RPBE on rescaled r²SCAN geometries predicts that a freestanding (110) thin film (t = 2.9 nm) of cubic Mo (space group Im3̄m) (13-atomic-layer slab, ordered F adsorption on the top side at a coverage of 7.1 × 10¹⁴ atoms/cm²) (remark: not checked against measurements) has an adsorption energy per F atom (against ½ F2, negative if bound, without zero-point energy) of -3.80 eV.